Calculated properties

| formula | case | functional | remark | thermochemical threshold at 0 K [eV] |
|---|---|---|---|---|
| the gas-phase ion-pair formation e⁻ + nBuNH2 → NH2CH2CH2⁺ (rearranged) + C2H5⁻ + e⁻ | parent molecule: butylamine | r2SCAN-D4//ωB97X-D3(BJ) | not checked against measurements | 9.11 |
| dissociative electron ionisation of an isolated MoO2H molecule giving neutral MoO2, H⁺ and 2 outgoing electrons | - | B2GP-PLYP-D3(BJ)//ωB97X-D3(BJ) | not checked against measurements | 16.59 |
| dissociative electron ionisation of an isolated OsOCl molecule giving neutral OsCl, O⁺ and 2 outgoing electrons | - | r2SCAN-D4//ωB97X-D3(BJ) | not checked against measurements | 19.99 |
| the gas-phase dissociative ionization e⁻ + WOCl4(NHMe2) → WCl4(NHMe2) + O⁺ + 2 e⁻ | - | r2SCAN-D4//ωB97X-D3(BJ) | not checked against measurements | 19.76 |
| dissociative electron ionisation of an isolated InF2Cl molecule into InFCl⁺, atomic fluorine and 2 outgoing electrons | - | CCSD(T)//ωB97X-D3(BJ) | not checked against measurements | 13.02 |
| gas-phase negative ion formation via e⁻ + RhI(CO)3 → Rh(CO)3 + I⁻ | - | CCSD(T)//ωB97X-D3(BJ) | not checked against measurements | -0.18 |
| gas-phase negative ion formation via e⁻ + PO2 → PO⁻ + O | - | PBE0-D3(BJ)//ωB97X-D3(BJ) | not checked against measurements | 3.91 |
| electron-impact ion-pair formation from gas-phase PClBr2 giving PBr2⁺ and Cl⁻ | - | PBE0-D3(BJ)//ωB97X-D3(BJ) | not checked against measurements | 8.15 |
| the gas-phase dissociative ionization e⁻ + GaH(OH) → GaH⁺ + OH + 2 e⁻ | - | r2SCAN-D4//ωB97X-D3(BJ) | not checked against measurements | 11.44 |
| gas-phase dissociative ionization e⁻ + tBuI → tBu + I⁺ + 2 e⁻ | parent molecule: tert-butyl iodide | r2SCAN-D4//ωB97X-D3(BJ) | - | 12.45 |
| gas-phase dissociative electron attachment e⁻ + AsMe3 → AsMe2 + CH3⁻ | - | PBE0-D3(BJ)//ωB97X-D3(BJ) | not checked against measurements | 2.76 |
| gas-phase dissociative attachment (e + Co(CO)2(NO) → NO⁻ + Co(CO)2) | - | CCSD(T)//ωB97X-D3(BJ) | not checked against measurements; some of this molecule's thresholds have a large triples correction | 1.74 |
| the gas-phase dissociative ionization e⁻ + ZnHBr → ZnH⁺ + Br + 2 e⁻ | - | B2GP-PLYP-D3(BJ)//ωB97X-D3(BJ) | not checked against measurements | 11.90 |
| gas-phase dissociative electron attachment e⁻ + Ni(OH)(Me-amd) → Ni(Me-amd) + OH⁻ | Me-amd: N,N'-dimethylacetamidinato | ωB97M-V//ωB97X-D3(BJ) | not checked against measurements | 2.17 |
| electron-induced cleavage of a free TeCl(NH2) molecule into neutral TeCl, the NH2⁺ fragment ion and 2 outgoing electrons | - | ωB97M-V//ωB97X-D3(BJ) | not checked against measurements | 13.44 |
| dissociative electron attachment to gas-phase SiF4(NH3) giving SiF3(NH3)⁻ (a weakly bound complex of fragments) + F | - | ωB97M-V//ωB97X-D3(BJ) | not checked against measurements | 4.51 |
| ion-pair process e⁻ + Ru(CO)(N2) → [Ru(N2)]⁻ + [CO]⁺ + e⁻ (gas phase) | - | r2SCAN-D4//ωB97X-D3(BJ) | not checked against measurements | 15.22 |
| gas-phase electron-impact dissociative ionization e + Fe(C2H4)(CO)3 → Fe(CO)3⁺ + C2H4 + 2e | - | B2GP-PLYP-D3(BJ)//ωB97X-D3(BJ) | not checked against measurements; a ground state's spin is unsure; spin-contaminated | 8.16 |
| gas-phase dissociative ionization e⁻ + MoO(Me-amd) → MoO⁺ + Me-amd + 2 e⁻ | Me-amd: N,N'-dimethylacetamidinato | B2GP-PLYP-D3(BJ)//ωB97X-D3(BJ) | not checked against measurements; a ground state's spin is unsure | 12.22 |
| dissociative electron ionisation of an isolated PbCl4 molecule into PbCl3⁺, atomic chlorine and 2 outgoing electrons | - | ωB97M-V//ωB97X-D3(BJ) | not checked against measurements | 11.81 |
| gas-phase negative ion formation via e⁻ + TaFCl2 → TaFCl + Cl⁻ | - | CCSD(T)//ωB97X-D3(BJ) | not checked against measurements; a ground state's spin is unsure | 1.33 |
| gas-phase dissociative ionization e⁻ + B(OiPr)3 → B(OiPr)2⁺ + OiPr + 2 e⁻ | - | PBE0-D3(BJ)//ωB97X-D3(BJ) | not checked against measurements | 11.15 |
| gas-phase dissociative electron attachment e⁻ + AlCl2(OiPr) → AlCl(OiPr) + Cl⁻ | - | CCSD(T)//ωB97X-D3(BJ) | not checked against measurements | 1.52 |
| electron-impact ion-pair formation of Nb⁺ and O⁻ from gas-phase NbO | - | r2SCAN-D4//ωB97X-D3(BJ) | not checked against measurements; an atom's spin-orbit lowering may be too small | 13.11 |
| gas-phase dissociative electron attachment e⁻ + SiMe3F → SiMe3⁻ + F | - | r2SCAN-D4//ωB97X-D3(BJ) | not checked against measurements | 6.03 |
| dissociative electron ionisation of an isolated GaClI2 molecule into GaI2⁺, atomic chlorine and 2 outgoing electrons | - | r2SCAN-D4//ωB97X-D3(BJ) | not checked against measurements | 11.42 |
| the gas-phase ion-pair formation e⁻ + Sn(OH)2 → Sn(OH)⁺ + OH⁻ + e⁻ | - | r2SCAN-D4//ωB97X-D3(BJ) | not checked against measurements | 9.23 |
| the gas-phase dissociative ionization e⁻ + AlMe(dmae) → Al(dmae)⁺ + CH3 + 2 e⁻ | dmae: 2-dimethylaminoethoxo | B2GP-PLYP-D3(BJ)//ωB97X-D3(BJ) | not checked against measurements | 8.46 |
| gas-phase electron-impact dissociative ionization e + Rh(OAc)2 → Rh(OAc)⁺ + OAc + 2e | - | B2GP-PLYP-D3(BJ)//ωB97X-D3(BJ) | not checked against measurements | 11.89 |
| gas-phase dissociative electron attachment e⁻ + NiF(dmamp) → Ni(dmamp)⁻ + F | dmamp: 1-dimethylamino-2-methyl-2-propoxo | B2GP-PLYP-D3(BJ)//ωB97X-D3(BJ) | not checked against measurements; a ground state's spin is unsure; an electronic state is unsure | 5.45 |
| gas-phase ion-pair formation e⁻ + InMe(dmae) → In(dmae)⁺ + CH3⁻ + e⁻ | dmae: 2-dimethylaminoethoxo | B2GP-PLYP-D3(BJ)//ωB97X-D3(BJ) | not checked against measurements | 8.29 |
| gas-phase negative ion formation via e⁻ + CoBr(CO) → Co(CO)⁻ + Br | - | r2SCAN-D4//ωB97X-D3(BJ) | not checked against measurements | 3.13 |